Simulation summary

Within PBEsol, Gd3GaO (Pm-3m) (-3.6% uniaxial strain along [001]) (remark: not the ground state) is found to have a lowest optical-branch frequency at the BZ center (negative for an imaginary mode) of 91.30 cm⁻¹.
Within MACE-MPA-0 (machine-learned potential), AgCuZnGeTe4 (I-4) (+1.5% biaxial strain in the (001) plane, other dimensions held) is found to have a lowest optical-branch frequency at the BZ center (negative for an imaginary mode) of 41.83 cm⁻¹.
Within SevenNet-0+D3(BJ) (machine-learned potential), 3R-molybdenum disulfide (#160) (ε_[11-20] = -1.5%, uniaxial) is found to have a lowest optical-branch frequency at the BZ center (negative for an imaginary mode) of 231.0 cm⁻¹.
CoNbTiSi₂ (#119) was studied in PBEsol, where its lowest optical-branch frequency at the BZ center (negative for an imaginary mode) equals 53.20 cm⁻¹.
LaPtSn (P-6m2) (-3.6% biaxial strain in the (11-20) plane) was studied in r²SCAN, where its lowest optical-branch frequency at the BZ center (negative for an imaginary mode) equals 84.65 cm⁻¹.
Within CHGNet 0.3.0 (machine-learned potential), SnS2 (Fd-3m) (-3.6% uniaxial strain along [001]) is found to have a lowest optical-branch frequency at the BZ center (negative for an imaginary mode) of 48.90 cm⁻¹.
Within HSE06, InZrLu₂ (#123) is found to have a lowest optical-branch frequency at the BZ center (negative for an imaginary mode) of 82.04 cm⁻¹.
H₃BOF₄ (#2) was studied in PET-OMAD-S+D3(BJ) (machine-learned potential), where its lowest optical-branch frequency at the BZ center (negative for an imaginary mode) equals 53.34 cm⁻¹.
Within PBEsol, Zn₃MgS₂Se₂ (#156) (constrained to the CdZn₃S₂Se₂ lattice) is found to have a lowest optical-branch frequency at the BZ center (negative for an imaginary mode) of 43.58 cm⁻¹.
Within HSE06, AlGa₂AsSb₂ (#156) (ε_[0001] = +2.25%, uniaxial) is found to have a lowest optical-branch frequency at the BZ center (negative for an imaginary mode) of 49.33 cm⁻¹.
CuPt₂Co (#47) was studied in LDA, where its lowest optical-branch frequency at the BZ center (negative for an imaginary mode) equals 88.86 cm⁻¹.
SnSi₅ (#12) was studied in HSE06, where its lowest optical-branch frequency at the BZ center (negative for an imaginary mode) equals 65.73 cm⁻¹.
Within GFN1-xTB (tight binding), SnSi11 (P-4m2) is found to have a lowest optical-branch frequency at the BZ center (negative for an imaginary mode) of 50.86 cm⁻¹.
Within r²SCAN, HfZrGe2O8 (I-4m2) is found to have a lowest optical-branch frequency at the BZ center (negative for an imaginary mode) of 112.1 cm⁻¹, a mean clamped-ion dielectric constant of 4.081, a static refractive index n(0) averaged over directions of 2.020 and an extraordinary minus ordinary refractive index of 0.098.
SnZrO₄ (#119) (biaxially strained by +0.8% in the (001) plane) was studied in r²SCAN, where its lowest optical-branch frequency at the BZ center (negative for an imaginary mode) equals 145.6 cm⁻¹, its isotropic average of the lattice thermal conductivity tensor at 300 K equals 20.18 W/(m K), its lattice thermal conductivity perpendicular to the c axis at 300 K equals 23.92 W/(m K), its c-axis κ_lat at 300 K equals 12.71 W/(m K) and its average κL at 300 K (isotopically pure) equals 20.56 W/(m K).
V₅Ta₂ (#139) (constrained to the Ta₂Nb₅ lattice) was studied in HSE06, where its lowest optical-branch frequency at the BZ center (negative for an imaginary mode) equals -66.12 cm⁻¹.